Calculations on ScHfB$_4$ (space group C2/m) with r2SCAN yield a phonon-limited resistivity at 300 K of 9.0 μΩ cm.